First-principles data

CoAg, film with its surfaces parallel to the (11-20) planes, approximately 8 Å thick, {110} in cubic notation, with palladium replacing the outermost silver | GGA-PBE | work function 4.43 eV
Ni2Al5 (C2/m), (110) surface, 10.6 Å film | GGA-PBEsol | work function 4.12 eV